## SrLaMnNbO6 (Pc, #7)
r2SCAN+U results
ΔHf: -3.20 eV per atom

## La4Bi2O9 (P1)
r²SCAN results
average volume per atom: 19.9 A^3/atom